gas-phase dissociative ionization e⁻ + SiMe2(OMe)2 → SiMe(OMe)2⁺ + CH3 + 2 e⁻; r2SCAN-D4//ωB97X-D3(BJ) (remark: not checked against measurements); thermodynamic threshold (T = 0 K): 9.80 eV
gaseous MoCl2Br⁺, triplet, cation of: bromodichloromolybdenum; PBE0-D3(BJ)//ωB97X-D3(BJ) (remark: the singlet is spin-contaminated, so the true gap is probably about twice this); singlet energy relative to the triplet (without ZPE): 0.28 eV
surface dissociation step CH₂NCCH* + * → CHCNCH* + H* on Al/Co-terminated CoAl(110); harmonic transition-state theory on RPBE//rev-vdW-DF2; log10 of the forward rate constant in s⁻¹ at 200 °C: 10.3; log10 of the forward rate constant in s⁻¹ at 300 °C: 10.8; log10 of the forward rate constant in s⁻¹ at 400 °C: 11.3; log10 of the reverse rate constant in s⁻¹ at 300 °C, per site at unit coverages: 5.1; log10 of the reactive uptake coefficient per gas-surface collision at T = 300 °C: 0.0
Se + Au system (two neutral atoms in free space), collision: head-on, energy: CM frame, electronic state: lowest found; scalar-relativistic MP2 (remark: not checked against measurements); r_min at 1000 eV: 0.692 Å; r_min at 3000 eV: 0.509 Å
molybdenum (110) surface with adsorbed BH, A = 1.12 nm²; RPBE//rev-vdW-DF2 (remark: at best metastable in rev-vdW-DF2); mean formation energy per adsorbate at 23.2 per nm², against BH₃(g) and H₂(g): -1.05 eV
aqueous Si-N scission with OH⁻ as the etching species (Si(OH)₃-NHCH₃ cluster for SiCN), associative pathway, 3 additional explicit waters, etchant concentration 1 mol/L; LC-ωPBE-D3(BJ)/SMD//B3LYP-D4 (remark: this method missed its lab check; ωB97M-V's Si-N barriers are far below those from measured etch rates); largest free energy barrier at 25 °C measured from the reactants or any preceding minimum: 49.6 kJ mol⁻¹; common logarithm of the transition-state theory (TST) rate per bond per second in 1 molar etchant at 25 °C: 4.1
B2 IrAl; r2SCAN+rVV10//rev-vdW-DF2 (remark: not checked against measurements); harmonic ΔG of formation at 200 °C: -0.994 eV atom⁻¹; harmonic ΔG of formation at 300 °C: -0.989 eV atom⁻¹; harmonic ΔG of formation at 400 °C: -0.984 eV atom⁻¹
tetragonal KNbO₃ with a 180° domain wall parallel to (100), under -3% biaxial strain in the plane normal to the polar axis; HSE06 on r2SCAN+rVV10 geometries (remark: not checked against measurements; the path didn't fully converge; may not be converged with the cell's length); ΔE‡ for a one-step displacement of the whole domain wall, per wall area: 380.5 mJ/m²
Cr3Si-type Nb₃Si, after r2SCAN structural relaxation; HSE06 + Boltzmann transport with a constant mean free path (remark: the same calculation in r2SCAN missed its lab check; the lattice has imaginary phonons at 295 K in one or more functionals); single-band carrier concentration at 295 K from the absolute value of the mean RH: 3.93 ×10²² cm⁻³; Hall mobility at 295 K normalized to a 1 nm mean free path: 1.64 cm² V⁻¹ s⁻¹
amorphous multicomponent oxide with In, Ga and Zn cations in a mole ratio of 2:1:2, O atom (neighbours Ga at 1.91 Å (which has 4 O), Zn at 2.00 Å (4 O), Zn at 2.08 Å (4 O), In at 2.31 Å (5 O); 2.37 Å from the defect) at interstitial H (charge 0; as H on metal; nearest metals Zn at 1.7 Å, Zn at 2.0 Å, In at 3.1 Å, Ga at 3.1 Å and Zn at 3.3 Å); HSE06 on r2SCAN geometries (remark: a learned potential made the glass; the structure isn't a minimum in HSE06; this form is never the stable one in HSE06); l = 0 component of the spin population in the atom's PAW augmentation sphere: 0.007 electrons; p-orbital spin population in the atom's PAW sphere: 0.149 electrons
orthorhombic CaRhIn₄ [Pmma], r²SCAN geometry, b < c < a setting; HSE06 + Boltzmann transport with a constant mean free path (remark: the same calculation in r2SCAN missed its lab check); single-band carrier concentration at 295 K from the absolute value of the mean RH: 0.920 ×10²² cm⁻³; Hall mobility at 295 K normalized to a 1 nm mean free path: 2.33 cm² V⁻¹ s⁻¹
sinoite (disilicon dinitride oxide), C at the N position, most favourable atomic arrangement for each defect charge; HSEsol (remark: the supercell may bias an open shell's anisotropy; not checked against measurements); lowest principal value of the force dipole tensor at defect charge q = 0 (positive when it dilates the crystal): 1.9 eV; median of the three elastic dipole tensor eigenvalues for the defect with charge 0 (positive when the crystal tends to expand): 4.2 eV; highest principal component of the elastic dipole tensor, P_max (charge state 0, positive for expansion of the host): 6.1 eV
α-cristobalite SiO2(101) with 4.9 single silanols per nm², reaction O-H* + Y(MeCp)3 → O-Y(MeCp)2* + MeCpH (first ligand exchange), 1.63 nm² cell; HSE06-D3(BJ)//r2SCAN+rVV10 (remark: not checked against measurements); binding energy before reaction (negative if bound): -1.44 eV; ΔE_rxn from the separated reactants to the separated products: -0.92 eV; reaction energy at the most stable site found, from separated reactants to separated products: -1.16 eV; E_rxn with the gaseous product still adsorbed, relative to the separated reactants: -1.68 eV; desorption energy E_des (gaseous product): 0.76 eV
interstitially incorporated Al in amorphous CaMgSi₂O₆, EF halfway between the valence and conduction band edges; PBEsol on r2SCAN geometries (remark: not checked against measurements; a learned potential made the glass); thermodynamically stable charge state: 3 e
the gas-phase reaction GeH3(CF3) → GeH2(CF3) + H; PBE0-D3(BJ); bond dissociation enthalpy at 298 K: 344.6 kJ mol⁻¹; reaction entropy change at 298 K, 1 bar: 128 J/(mol K)
atomic oxygen adsorbed as a layer on Si-terminated Mo₃Si(110), A = 1.35 nm²; r2SCAN+rVV10//rev-vdW-DF2 (remark: not checked against measurements; the surface itself rearranges; lies above a mixture of thinner and denser layers in rev-vdW-DF2); adsorbate formation energy averaged over the layer, 17.7 nm⁻², with the chemical potential set by O₂(g): -3.13 eV
fluorinated ZnO(101̄0) in the wurtzite structure, 11.9×10¹⁴ F/cm², ligand transfer F* + SiCl3(CH3) → Cl* + SiFCl2(CH3), which hands Cl to a top Zn atom (originally bonded to 4 F and 1 O), cell area 1.34 nm²; transition-state theory on rev-vdW-DF2//r2SCAN+rVV10 (remark: r2SCAN+rVV10 missed its lab check on barriers; the surface is metastable, as it has a lower form); log10(rate/s⁻¹) per free site, from the gas at 1 Torr and 150 °C: -2.5; log10(rate/s⁻¹) per free site, from the gas at 1 Torr and 250 °C: -1.9; log10(rate/s⁻¹) per free site, from the gas at 1 Torr and 350 °C: -1.5; log10 of the unimolecular rate constant in s⁻¹ at 150 °C, adsorbed state to transition state: 4.5; log10 of the unimolecular rate constant in s⁻¹ at 250 °C, adsorbed state to transition state: 5.9; log10 of the unimolecular rate constant in s⁻¹ at 350 °C, adsorbed state to transition state: 6.8
2-atom Mo cluster on β-Si3N4(0001) with 6.0 Si-H and 6.0 NH per nm², most stable structure found, including reactions with the surface; rev-vdW-DF2 (remark: the same calculation in r2SCAN+rVV10 missed its lab check; it reacts with the surface, and a lower structure may well be missing); −E_form per atom of the adsorbed cluster, relative to isolated adatoms (positive = stable): 2.38 eV; formation energy per atom relative to the bulk metal: 3.19 eV; average binding energy per atom of the supported cluster, free-atom reference (positive = bound): 3.57 eV
benzaldehyde adsorbed on hydroxylated monoclinic ZrO2(-111), with 4.5 bridging OH per nm², coverage 0.75 per nm², intact; rev-vdW-DF2//r2SCAN+rVV10 (remark: not checked against measurements; a bond of the surface opens); adsorption energy E_ads (negative = exothermic): -1.15 eV
elementary step Ta(NH₂)Br₂* → Ta(NH)Br₂* + H* on the N-terminated (101̄1) surface of ε-phase TaN; harmonic transition-state theory on rev-vdW-DF2 (remark: this method missed its lab check on barriers); log10 of the forward rate constant in s⁻¹ at 200 °C: 5.3; log10 of the forward rate constant in s⁻¹ at 300 °C: 6.6; log10 of the forward rate constant in s⁻¹ at 400 °C: 7.5; log10 of the reverse rate constant in s⁻¹ at 300 °C, per site at unit coverages: -6.9
F⁻-induced Si-O bond rupture with NH₄⁺ present in the Si(OH)₃-OSi(OH)₃ cluster model of SiO₂ in aqueous media, with 3 extra water molecules treated explicitly, 1 mol L⁻¹ preassembled etchant, via an associative pathway; ωB97M-V/C-PCM//B3LYP-D4 (remark: this method missed its lab check); Gibbs energy change ΔG for forming the prereaction complex from the separated reactants at 25 °C: -3.6 kJ mol⁻¹; ΔG of TS1 for Si-F bond formation at 25 °C with respect to the separate reactants: 32.6 kJ mol⁻¹; ΔG of the adduct intermediate with respect to the separate reactants at 25 °C: 5.4 kJ mol⁻¹; Gibbs energy of the Si–O cleavage transition state (TS2) at 25 °C measured from the reactants at infinite separation: 46.3 kJ mol⁻¹; ΔG of the product complex vs. separated reactants (25 °C): 19.0 kJ mol⁻¹
gaseous Pt(acnac)2, acnac: 4-methylamino-3-penten-2-onato; ωB97M-V//PBE0-D3(BJ); ground-state spin multiplicity: 1
gaseous Fe(CO)4(OH2), name: aquatetracarbonyliron; r2SCAN-D4//ωB97X-D3(BJ) (remark: not checked against measurements); vertical electron detachment energy of the weakly bound anionic fragment complex: 3.43 eV
(110) face of rutile SnO₂ without adsorbates, ligand transfer O* + SF4 → O-SF3* + F*, which hands F to a top Sn atom (originally bonded to 5 O), cell area 1.29 nm²; rev-vdW-DF2//r2SCAN+rVV10 (remark: not checked against measurements; sensitive to the slab's thickness); ΔE_rxn (separated reactants → product): -1.71 eV